Calculations on an excess argon atom in a-MoN (mean across supercells) with r²SCAN (remark: not checked against measurements; the glass itself settled at a site, which makes this unsure; a most stable site has a host atom moved to another place, and a lower one may have been missed; a site's energy may be too low, if the glass itself settled; a learned potential made the glass) yield a zero-point correction to the solution energy at the most stable site (from Ar gas) of 0.04 eV.